Computed values

formula & space group & method & shear modulus [GPa] & Young's modulus [GPa] \\
\hline
cubic NaBaAlTeO$_{6}$ & F-43m & r2SCAN meta-GGA & 101 & 252 \\